DFT results

Task: estimate the PBEsol+DMFT result for MnFePt4Ni4 [P2/m] (remark: not the ground state).
Answer: maximum PM-phase persistent d-shell moment 3.579 μ_B and largest instantaneous d-electron local moment 3.734 μ_B